First-principles data

| Compound | Symmetry | Method | Remark | Result |
|---|---|---|---|---|
| TiSiC2 | P3m1 | OFR2 | - | hole eff. mass (directional harmonic avg.) 0.399 m_e |
| SrAuGe3 | I4mm | PET-OMAD-S (machine-learned potential) | - | G_Hill 23.38 GPa; VRH Young's modulus 63.09 GPa; elastic tensor component C11 94.03 GPa; elastic tensor component C12 60.95 GPa; elastic tensor component C13 54.61 GPa; elastic tensor component C33 97.76 GPa |
| Cu2InBS4 | I-4 | DFT (r2SCAN) | - | formation enthalpy -0.54 eV/atom |
| BaMg5P4 | P-3m1 | DFT (PBEsol) | - | V/N 21.8 Å³ per atom |
| TiIrZnAl | F-43m | DFT (LDA) | doubtful: the gap is so narrow that the bands may be inverted | hole eff. mass (directional harmonic avg.) 0.642 m_e |
| Ta2IrCo3 | R-3m | DFT (PBEsol) | - | minimum optical phonon frequency ω_min at the Γ point (imaginary modes negative) -71.13 1/cm |
| W3TaSi2C6 | P3m1 | hybrid DFT (HSE06) | - | formation enthalpy 0.36 eV/atom |
| LaTi2Ge4 | I4/mmm | PET-OMat-S (machine-learned potential) | - | formation enthalpy -0.50 eV/atom |